Computed values

BaSrC4 in C2/m, No. 12 ((2,2) superlattice) was studied in DFT-PBEsol (remark: doubtful), where its hole effective mass mh* harmonically averaged over directions equals 3.002 m₀.

Within TASK, BaInSnH in P3m1, No. 156 is found to have a hole effective mass mh* harmonically averaged over directions of 0.085 m₀.

Within DFT (r2SCAN), Mg2Cd2Hg2S4TeSe in Cm, No. 8 ((2,2) superlattice) is found to have a hole effective mass mh* harmonically averaged over directions of 0.352 m₀.

Within DFT-PBEsol, Cs6TeSe5 in P31m, No. 157 is found to have a hole effective mass mh* harmonically averaged over directions of 1.243 m₀, an ω_max(Γ) of the simulation cell of 252.6 cm⁻¹ and a median optical excitation energy of 5.311 eV.

Pb2Sb2O4ICl in Amm2, No. 38 was studied in hybrid DFT (HSE06), where its hole effective mass mh* harmonically averaged over directions equals 1.860 m₀.

Within AM05, LiHg2InSe2S2 in P-4, No. 81 ((2,2) superlattice) is found to have a hole effective mass mh* harmonically averaged over directions of 0.298 m₀.

Within r2SCAN+D3(BJ), Zn2SeS in P-4m2 (4 + 4 superlattice) is found to have a hole effective mass mh* harmonically averaged over directions of 0.434 m₀.

CuBSeS in I212121, No. 24 ((1,1) superlattice) was studied in TASK, where its hole effective mass mh* harmonically averaged over directions equals 0.774 m₀ and its median optical excitation energy equals 6.398 eV.

Within SCAN, cubic perovskite KTaO3 (remark: doubtful) is found to have a hole effective mass mh* harmonically averaged over directions of 1.463 m₀.

Within TPSS, MgSnO3 in Cmcm, No. 63 (remark: doubtful) is found to have a hole effective mass mh* harmonically averaged over directions of 2.089 m₀.

Cs2SnGeI6 in Fm-3m, No. 225 ((1,1) superlattice) was studied in optB86b-vdW (remark: doubtful: the gap is so narrow that the bands may be inverted), where its hole effective mass mh* harmonically averaged over directions equals 0.029 m₀.

In2BrCl in Pmmn, No. 59 ((2,2) superlattice) was studied in DFT-PBEsol (remark: doubtful), where its hole effective mass mh* harmonically averaged over directions equals 0.251 m₀.

Within DFT-PBEsol, SrCu2O2 in I41/amd is found to have a hole effective mass mh* harmonically averaged over directions of 0.656 m₀.

Within DFT (r2SCAN), SnPbMg2Se2Te2 in P3m1, No. 156 ((2,2) superlattice) is found to have a hole effective mass mh* harmonically averaged over directions of 0.737 m₀.

BiInO3 in P63/mmc, No. 194 was studied in TASK, where its hole effective mass mh* harmonically averaged over directions equals 1.336 m₀.

Within hybrid DFT (HSE06), SiGeO4 in P2221, No. 17 ((2,2) superlattice) is found to have a hole effective mass mh* harmonically averaged over directions of 3.093 m₀.

Within DFT-PBEsol, delafossite AgInO2 in R-3m (remark: doubtful: the gap is so narrow that the bands may be inverted) is found to have a hole effective mass mh* harmonically averaged over directions of 1.089 m₀.

Ba2Sr2SbBiO in Cm, No. 8 ((2,2) superlattice) was studied in DFT (r2SCAN), where its hole effective mass mh* harmonically averaged over directions equals 0.310 m₀.

Cs2CaMgSb2 in P-4m2, No. 115 was studied in TASK (remark: doubtful), where its hole effective mass mh* harmonically averaged over directions equals 1.015 m₀.

SnGeSi6 in I-4 (3 + 3 superlattice) was studied in DFT-PBEsol, where its hole effective mass mh* harmonically averaged over directions equals 0.186 m₀.

Within DFT (r2SCAN), MgAl2Se4 in P-42m, No. 111 (remark: doubtful) is found to have a hole effective mass mh* harmonically averaged over directions of 0.886 m₀.

Within SCAN, Ga2VPO8 in P-4, No. 81 ((1,1) superlattice) (remark: doubtful) is found to have a hole effective mass mh* harmonically averaged over directions of 6.781 m₀.

Within r2SCAN+D4, AlN is found to have a hole effective mass mh* harmonically averaged over directions of 0.709 m₀.

RbKCu2C4 in P-4m2, No. 115 ((1,1) superlattice) was studied in DFT (r2SCAN) (remark: doubtful), where its hole effective mass mh* harmonically averaged over directions equals 1.103 m₀.

tetragonal BaWO4 was studied in DFT (r2SCAN) (remark: doubtful), where its hole effective mass mh* harmonically averaged over directions equals 3.053 m₀.

Within GAM, ScInN2 in P-421m, No. 113 ((2,2) superlattice) (remark: doubtful) is found to have a hole effective mass mh* harmonically averaged over directions of 1.752 m₀.

Cs2LuScTe4 in R-3m (1 + 1 superlattice) was studied in DFT-PBEsol, where its hole effective mass mh* harmonically averaged over directions equals 0.288 m₀.

Within hybrid DFT (HSE06), B2AsP in Pmc21, No. 26 is found to have a hole effective mass mh* harmonically averaged over directions of 0.313 m₀.

KAgBr2 in P4/mmm, No. 123 ((1,1) superlattice) was studied in DFT (LDA), where its hole effective mass mh* harmonically averaged over directions equals 0.623 m₀.

NaCuClI in P3m1, No. 156 was studied in r2SCAN+D4 (remark: doubtful), where its hole effective mass mh* harmonically averaged over directions equals 0.765 m₀.

ScSeF in P4/nmm, No. 129 was studied in mBJ, where its hole effective mass mh* harmonically averaged over directions equals 0.519 m₀.

cubic CaGeO3 perovskite was studied in HLE17 (remark: doubtful), where its hole effective mass mh* harmonically averaged over directions equals 1.094 m₀.